Calculated properties

crystal & symmetry & functional & result \\
\hline
Li2GeN2 & No. 14 & r²SCAN & density 3.80 g/cm³; energy above competing phases 30 meV/atom; cohesive energy 3.86 eV/atom \\
Al2Si2O7 & No. 14 & r²SCAN+rVV10 & volume 10 Å³/atom \\
Sc2Te & C2/m & r²SCAN+rVV10 & shear modulus 36 GPa; Young's modulus 91 GPa \\
Ti6Co7Al16 & Fm-3m & r²SCAN & energy of the cheapest swap of two unlike atoms 0.89 eV \\